monoclinic Nb2Ni5Cu in No. 6 / DFT-r2SCAN / density: 9.23 g cm⁻³ / decomposition energy (negative if stable): 13 meV atom⁻¹ / cohesive energy (E_coh): 5.23 eV atom⁻¹ / electronic DOS g(EF): 0.47 per eV per atom
MnIrPd in P4/nmm / DFT-r2SCAN / density: 13.67 g cm⁻³ / decomposition energy (negative if stable): 64 meV atom⁻¹ / cohesive energy (E_coh): 5.14 eV atom⁻¹ / electronic DOS g(EF): 0.62 per eV per atom
hexagonal CaScHf2N4 in No. 194 / DFT-r2SCAN / density: 8.48 g cm⁻³ / cohesive energy (E_coh): 6.71 eV atom⁻¹ / electronic DOS g(EF): 0.164 per eV per atom
triclinic Hf7OsO16 in No. 1 / DFT-r2SCAN / density: 10.69 g cm⁻³ / cohesive energy (E_coh): 7.45 eV atom⁻¹
tetragonal Ca7PbCu8O16 in No. 123 / DFT-HSE06 / density: 5.40 g cm⁻³ / decomposition energy (negative if stable): 46 meV atom⁻¹
rhombohedral BiGeTe3 in No. 148 / r2SCAN+rVV10 / density: 6.51 g cm⁻³ / decomposition energy (negative if stable): -30 meV atom⁻¹ / cohesive energy (E_coh): 3.02 eV atom⁻¹
Ni3Sn in Fm-3m / DFT-r2SCAN / density: 9.71 g cm⁻³ / decomposition energy (negative if stable): 56 meV atom⁻¹ / cohesive energy (E_coh): 4.38 eV atom⁻¹ / electronic DOS g(EF): 0.65 per eV per atom
orthorhombic La2ZrTe4Se in No. 62 / r2SCAN+rVV10 / density: 6.80 g cm⁻³ / decomposition energy (negative if stable): -6 meV atom⁻¹ / cohesive energy (E_coh): 5.09 eV atom⁻¹
monoclinic Ir3Pd13Sb16 in No. 10 / DFT-r2SCAN / density: 9.94 g cm⁻³ / decomposition energy (negative if stable): 44 meV atom⁻¹ / cohesive energy (E_coh): 4.00 eV atom⁻¹ / electronic DOS g(EF): 0.48 per eV per atom
hexagonal CrGe2 in No. 180, no spin / DFT-r2SCAN / density: 8.01 g cm⁻³ / cohesive energy (E_coh): 3.49 eV atom⁻¹
monoclinic Hf5MoN6 in No. 12 / DFT-r2SCAN / density: 13.04 g cm⁻³ / decomposition energy (negative if stable): 105 meV atom⁻¹ / cohesive energy (E_coh): 7.16 eV atom⁻¹ / electronic DOS g(EF): 0.37 per eV per atom
KHf3TaSb2S12 in P2 / DFT-r2SCAN / density: 4.12 g cm⁻³ / decomposition energy (negative if stable): 15 meV atom⁻¹ / cohesive energy (E_coh): 4.87 eV atom⁻¹
rhombohedral Sm9Si2As8 in No. 166 / DFT-r2SCAN / density: 6.96 g cm⁻³ / decomposition energy (negative if stable): 9 meV atom⁻¹ / electronic DOS g(EF): 0.14 per eV per atom
monoclinic BaAl2C2 in No. 11 / DFT-r2SCAN / density: 4.38 g cm⁻³ / decomposition energy (negative if stable): 42 meV atom⁻¹ / cohesive energy (E_coh): 5.07 eV atom⁻¹
Ag3AuSe2 in I4132 / r2SCAN+rVV10 / density: 9.16 g cm⁻³ / decomposition energy (negative if stable): -17 meV atom⁻¹ / cohesive energy (E_coh): 3.25 eV atom⁻¹; vs measured: density 9.05 g/cm³ (fischesserite, calculated from X-ray cell)
Nb3N2 in I4/mmm / DFT-r2SCAN / density: 8.31 g cm⁻³ / decomposition energy (negative if stable): 119 meV atom⁻¹ / cohesive energy (E_coh): 6.82 eV atom⁻¹ / electronic DOS g(EF): 0.45 per eV per atom
hexagonal Be3Nb2N4 in No. 194 / DFT-r2SCAN / density: 5.77 g cm⁻³ / decomposition energy (negative if stable): 94 meV atom⁻¹ / cohesive energy (E_coh): 5.99 eV atom⁻¹
orthorhombic tungsten digermanide in No. 62 / DFT-r2SCAN / density: 11.57 g cm⁻³ / decomposition energy (negative if stable): 71 meV atom⁻¹ / cohesive energy (E_coh): 5.17 eV atom⁻¹ / electronic DOS g(EF): 0.11 per eV per atom; vs measured: WGe2 (MoSi2 type, I4/mmm): density 12.1 g/cm³ (X-ray density, Ge-rich limit of homogeneity range, X-ray powder diffraction)
monoclinic TiNbO3(PO4) in No. 7 / DFT-r2SCAN / density: 4.13 g cm⁻³ / decomposition energy (negative if stable): 44 meV atom⁻¹ / cohesive energy (E_coh): 6.28 eV atom⁻¹
monoclinic Y2MgGeO6 in No. 14 / DFT-r2SCAN / density: 5.63 g cm⁻³ / decomposition energy (negative if stable): -5 meV atom⁻¹ / cohesive energy (E_coh): 6.23 eV atom⁻¹
CaMg4Se5 in I4/m / DFT-r2SCAN / density: 4.08 g cm⁻³ / decomposition energy (negative if stable): 32 meV atom⁻¹ / cohesive energy (E_coh): 3.77 eV atom⁻¹
tetragonal LiCd2AlTe4 in No. 121 / r2SCAN+rVV10 / density: 4.98 g cm⁻³ / decomposition energy (negative if stable): 0 meV atom⁻¹ / cohesive energy (E_coh): 2.93 eV atom⁻¹
tetragonal ordered Mg0.25Hg0.25Zn0.5Se in No. 121 / r2SCAN+rVV10 / density: 5.62 g cm⁻³ / decomposition energy (negative if stable): 29 meV atom⁻¹ / cohesive energy (E_coh): 2.91 eV atom⁻¹
triclinic Cr7IrTa8O32 in No. 1 / r2SCAN+U / density: 7.95 g cm⁻³ / decomposition energy (negative if stable): 12 meV atom⁻¹
trigonal hafnium molybdate in No. 163 / DFT-r2SCAN / density: 4.68 g cm⁻³ / decomposition energy (negative if stable): -6 meV atom⁻¹ / cohesive energy (E_coh): 6.21 eV atom⁻¹
hexagonal In2Ta3S6 in No. 189 / r2SCAN+rVV10 / density: 6.98 g cm⁻³ / decomposition energy (negative if stable): 12 meV atom⁻¹ / cohesive energy (E_coh): 5.47 eV atom⁻¹ / electronic DOS g(EF): 0.24 per eV per atom
trigonal K2Ni2Si2O7 in No. 162 / r2SCAN+U / density: 4.15 g cm⁻³ / decomposition energy (negative if stable): 32 meV atom⁻¹
rhombohedral Ga2Se2S in No. 160 / r2SCAN+rVV10 / density: 4.96 g cm⁻³ / decomposition energy (negative if stable): 93 meV atom⁻¹ / cohesive energy (E_coh): 3.55 eV atom⁻¹
MgAl2SiN4 in Pmn21 / r2SCAN+rVV10 / density: 3.22 g cm⁻³ / decomposition energy (negative if stable): 4 meV atom⁻¹ / cohesive energy (E_coh): 5.71 eV atom⁻¹
tetragonal Rb2ZnSnTe4 in No. 121 / r2SCAN+rVV10 / density: 5.15 g cm⁻³ / decomposition energy (negative if stable): -10 meV atom⁻¹ / cohesive energy (E_coh): 2.86 eV atom⁻¹
monoclinic Sc3Ti5SbO16 in No. 12 / DFT-r2SCAN / density: 3.98 g cm⁻³ / decomposition energy (negative if stable): 52 meV atom⁻¹ / cohesive energy (E_coh): 6.58 eV atom⁻¹ / electronic DOS g(EF): 0.06 per eV per atom
tetragonal TiTa3Ni12 in No. 123 / DFT-r2SCAN / density: 11.32 g cm⁻³ / decomposition energy (negative if stable): 12 meV atom⁻¹ / cohesive energy (E_coh): 5.63 eV atom⁻¹ / electronic DOS g(EF): 0.40 per eV per atom